1. AlInN2 in R3m, (11-20) surface, 9.9 Å film: CHGNet 0.3.0 (machine-learned potential) E_surf 0.80 J/m^2
2. ordered Sn0.2Ge0.4Si0.4 in R3m: PBE+D3(BJ) E_form 0.10 eV per atom
3. (100)-oriented intermetallic Ru2IrCo surface in I4/mmm, slab thickness = 3.7 Å: DFT (LDA) (remark: doubtful: it includes the strain energy of another functional's geometry) E_surf 3.56 J/m^2
4. Zr3CN2 in I4/mmm, (001) surface, 14.0 Å film: DFT-PBE E_vac − E_F 2.48 eV
5. Mo3ReS8 (molybdenum rhenium sulfide) in Cm, atomically thin sheet, 1 monolayer: r2SCAN+rVV10 DOS within ~0.2 eV of E_F 0.259 states/eV per atom
6. LaSbTe in P4/nmm: AM05 (remark: doubtful) DOS within ~0.4 eV of E_F 0.227 states/eV per atom
7. BC8 C, substitutional B atom (B_C), on 1 of 32 sublattice sites: SevenNet-0 (machine-learned potential) substitution energy E_sub 1.56 eV
8. MgZnO2 in P3m1, (11-20) surface, 8.2 Å film: HSE06@PBE CBM depth below vacuum 3.42 eV
9. ordered GaTe0.5Se0.5 in P3m1, Cd replacing Ga (Cd_Ga) (site 4 of 4), on 1 of 16 sublattice sites: PBE+D3(BJ) lattice parameter along the a axis 3.944 Å, length of lattice vector c 16.08 Å, mean dopant–neighbour distance over the 4 closest atoms 2.713 Å, volume change per atom -0.386 %
10. PdTe2 (palladium telluride) in Pa-3, (001) slab, slab thickness = 6.6 Å: DFT-PBE E_surf 0.19 J/m^2
11. LiNa2AgO2 (lithium sodium silver oxide) in C2/c: DFT-PBE highest phonon frequency at q = 0 for the cell used in the calculation 512.1 cm⁻¹
12. ordered ZrSe1.5Te0.5 in Cm, atomically thin sheet, 1 monolayer: DFT (LDA) (remark: doubtful) DOS within ~0.2 eV of E_F 0.154 states/eV per atom